DFT results

compound  system  functional  enthalpy difference with respect to form 1 of the P63mc structure [meV atom⁻¹]
wurtzite silicon carbide  P = 12 GPa, initial structure: wurtzite  revTPSS  4.32